Calculated properties

| Compound | Space group | Theory | Result |
|---|---|---|---|
| GaIn2Mg9 | P4/mmm | r2SCAN | volume-normalised absorption cross-section of a small spherical particle in water over 400–700 nm 7.6 μm²/μm³; volume-normalised absorption cross-section of a small spherical particle in water over 700–1350 nm 1.8 μm²/μm³ |
| Y5Tc2O12 | C2/m | r2SCAN | conduction-band effective mass 21.00 m₀ |
| RuNa3KO5 | C2/m | HSE06 | calculated min. direct gap 2.67 eV |
| InNiCoTi | F-43m | r2SCAN | wavelength of the dip in R(λ) 550 nm; R_min at the reflectivity dip 39 % |
| WNbCa2O6 | P2_1/c | r²SCAN+U | mean atomic volume 12 A^3/atom |
| In2Ga9Sn | P4/mmm | r2SCAN | ε2^inter(3 eV) 5.3; ε2^inter(5 eV) 1.1 |
| Ru2Tl4OCl10 | I4/mmm | r²SCAN+rVV10 | conduction-band effective mass 17.00 m₀ |
| LiTlO | Pmmn | r²SCAN+rVV10 shifted to the HSE06 gap | na(589 nm) 3.54; index of refraction along b at a wavelength of 589 nm 5.14; index of refraction along c at a wavelength of 589 nm 3.55 |
| Pt3Sc2Y | P4/mmm | r2SCAN | lightness in the CIE L*a*b* color space 78; a* coordinate in CIELAB color space -5; b* coordinate in CIELAB colour space 24; CIELAB chroma C* 25 |
| C14H16CuN6S2 | Cmc21 | r²SCAN+rVV10 | number of electrons in occupied 1s states per H atom 0.7; centre of gravity of the occupied H 1s states with respect to the top of the valence band -6.19 eV; number of electrons in occupied 3p states per S atom 4.3; centre of gravity of the occupied S 3p states with respect to the top of the valence band -2.13 eV |
| VBaS3 | Pnma | r2SCAN | μ_0M_s 0.098 T |
| BiIn2 | P6_3/mmc | r²SCAN+rVV10 | real part of the dielectric function at 633 nm -22; imaginary permittivity ε″ at 633 nm 33 |